formula & space group & theory & result \\
\hline
MnAl & P4/nmm & r2SCAN meta-GGA & mean Bader charge (Mn) -0.36 e; mean Bader charge (Al) 0.36 e \\
C$_{9}$H$_{13}$NO$_{10}$ & P$\bar{1}$ & r2SCAN+rVV10 & mean Bader charge (C) 0.89 e; mean Bader charge (H) 0.45 e; mean Bader charge (O) -1.25 e; mean Bader charge (N) -1.36 e \\
MgVNi$_{2}$ & P4/mmm & r2SCAN meta-GGA & mean Bader charge (Mg) 1.55 e; mean Bader charge (V) 1.04 e; mean Bader charge (Ni) -1.29 e \\
La$_{2}$AgAu & Pm & r2SCAN meta-GGA & mean Bader charge (La) 1.40 e; mean Bader charge (Ag) -1.21 e; mean Bader charge (Au) -1.60 e \\
YSb$_{3}$Se$_{6}$ & P2$_{1}$/m & r2SCAN+rVV10 & mean Bader charge (Y) 1.94 e; mean Bader charge (Sb) 1.01 e; mean Bader charge (Se) -0.83 e \\
Rb$_{3}$Bi$_{2}$ScS$_{6}$ & C2/m & r2SCAN+rVV10 & mean Bader charge (Rb) 0.80 e; mean Bader charge (Bi) 1.38 e; mean Bader charge (Sc) 1.90 e; mean Bader charge (S) -1.18 e \\
MoSe$_{4}$I & P$\bar{1}$ & r2SCAN+rVV10 & mean Bader charge (Mo) 1.20 e; mean Bader charge (Se) -0.21 e; mean Bader charge (I) -0.35 e \\
La$_{2}$Ni$_{4}$InAs$_{3}$ & P$\bar{4}$m2 & r2SCAN meta-GGA & mean Bader charge (La) 1.54 e; mean Bader charge (Ni) -0.24 e; mean Bader charge (In) 0.20 e; mean Bader charge (As) -0.76 e \\
Ti$_{3}$TaNb & C2/m & r2SCAN meta-GGA & mean Bader charge (Ti) 0.59 e; mean Bader charge (Ta) -0.86 e; mean Bader charge (Nb) -0.90 e \\
HfV3Ga2N2 & P3m1 & r2SCAN meta-GGA & mean Bader charge (Hf) 1.40 e; mean Bader charge (V) 1.22 e; mean Bader charge (Ga) -0.74 e; mean Bader charge (N) -1.79 e \\
BaMg$_{4}$Ga & Pmma & r2SCAN meta-GGA & mean Bader charge (Ba) 1.04 e; mean Bader charge (Mg) 0.64 e; mean Bader charge (Ga) -3.58 e \\
C$_{4}$H$_{9}$ClN$_{2}$ & C2/c & r2SCAN+rVV10 & mean Bader charge (C) 0.28 e; mean Bader charge (H) 0.26 e; mean Bader charge (N) -1.34 e; mean Bader charge (Cl) -0.78 e \\